Computed values

With r2SCAN+rVV10, we obtain for Bi₂Th in P4/nmm, #129 a mean energy for a set of vacant lattice sites of 1.63 eV.

Calculations on L12 Al₃Lu with r2SCAN yield a mean energy for a set of vacant lattice sites of 1.33 eV.

With r2SCAN, we obtain for MoOsSi in Pnma a mean energy for a set of vacant lattice sites of 1.85 eV.

Calculations on LaNi₂Zn₅ in Immm, #71 with r2SCAN yield a mean energy for a set of vacant lattice sites of 1.19 eV.

Calculations on Ge₅Hf₂Zr₃ in Pnma, #62 with r2SCAN yield a mean energy for a set of vacant lattice sites of 1.83 eV.

With r2SCAN, we obtain for Au₃Sc in I4/mmm, #139 a mean energy for a set of vacant lattice sites of 0.87 eV.

Calculations on Ca₂Sb₆Th₃Y in C2/m, #12 with r2SCAN yield a mean energy for a set of vacant lattice sites of 2.50 eV.

With r2SCAN, we obtain for Ba4Pt3CuAlSi3 in R3 a mean energy for a set of vacant lattice sites of 1.98 eV.

Calculations on LuNi in Pm3̄m, #221 with r2SCAN yield a mean energy for a set of vacant lattice sites of 1.43 eV.

With r2SCAN, we obtain for Hf₂OsSi₂ in P4/mbm, #127 a mean energy for a set of vacant lattice sites of 3.01 eV.

With r2SCAN, we obtain for ZrGe in Pnma a mean energy for a set of vacant lattice sites of 2.00 eV.

With r2SCAN, we obtain for CaGe₅Th₄ in I4/m, #87 a mean energy for a set of vacant lattice sites of 1.44 eV.

Calculations on Nb2Mo2MnBeAlSi in P4/mbm with r2SCAN yield a mean energy for a set of vacant lattice sites of 2.61 eV.

Calculations on Y3Ni2Cu9 in Immm with r2SCAN yield a mean energy for a set of vacant lattice sites of 1.18 eV.

Calculations on Ge₃HfSc₂ in Cmcm, #63 with r2SCAN yield a mean energy for a set of vacant lattice sites of 1.83 eV.

Calculations on MnGa in R-3m with r2SCAN yield a mean energy for a set of vacant lattice sites of 0.82 eV.